{"compound": "Cu1 Pd1", "space_group": "R-3m, No. 166", "system": "(10-10) surface, 9.3 Å thick layer", "method": "r²SCAN", "surface energy [J/m2]": 1.76}
{"compound": "Ni8 Zn3 Zr1", "space_group": "P3m1, No. 156", "system": "Al_Zn (next to 12 Ni, 1 Zn and 3 Zr), 1 in every 9 substituted", "method": "N12", "remark": "doubtful: it includes the strain energy of another functional's geometry", "ΔE_sub [eV]": -0.65}
{"compound": "Al3 As1 In1 Sb3", "space_group": "Amm2, No. 38", "system": "Ga_Al (next to 1 As and 3 Sb), 1 in every 12 substituted", "method": "r²SCAN", "ΔE_sub [eV]": 0.18}
{"compound": "Ge1 La1 Ni1", "space_group": "P63/mmc, No. 194", "system": "neutral V_Ni, supercell size: 24 atoms", "method": "HSEsol", "DOS within ~0.4 eV of E_F [states/eV per atom]": 0.595}
{"compound": "Au3 Ge1 Sb1", "space_group": "P-1, No. 2", "method": "vdW-DF2", "theoretical electronic band gap [eV]": 0.00}
{"compound": "NiC4N2H8O4", "space_group": "C2/m, No. 12", "method": "SCAN+rVV10", "theoretical widest DOS gap near the Fermi level E_F [eV]": 1.874, "theoretical energy separation between the highest filled and lowest empty states [eV]": 1.874}
{"compound": "Al2 Ca3 P4", "space_group": "C2/c, No. 15", "system": "Se_P (6-fold site), 1 in every 16 substituted", "method": "r²SCAN", "ΔE_sub [eV]": 0.24}
{"compound": "LiReO3", "space_group": "R3c", "system": "(11-20) surface, 10.1 Å film", "method": "HSE12", "work function φ [eV]": 5.09}
{"compound": "perovskite YGaO3", "system": "Cd_Ga, 1 in every 8 substituted", "method": "SevenNet-0 (machine-learned potential)", "ΔE_sub [eV]": 3.56}
{"compound": "alpha-iron(II) molybdate", "system": "Al_Fe (site 1 of 2), 1 in every 4 substituted", "method": "DFT-LDA", "DOS within ~0.4 eV of E_F [states/eV per atom]": 0.345, "electron spin polarization in an energy window around E_F [%]": -97.69, "total spin magnetic moment of the cell [μ_B]": 11, "max. atomic spin moment m_s [μ_B]": 3.407}
{"compound": "Ag1 Sb1 Se3", "space_group": "C2/m, No. 12", "system": "neutral Se_Ag, 30 atoms per supercell, pure elements as reference", "method": "r2SCAN+D3(BJ)", "remark": "doubtful: it includes the strain energy of another functional's geometry", "formation energy [eV]": 0.74}
{"compound": "Al3 Nb1 Ti2", "space_group": "Cmmm, No. 65", "system": "(100) surface, 9.9 Å thick layer", "method": "GGA-PBEsol", "work function φ [eV]": 4.10}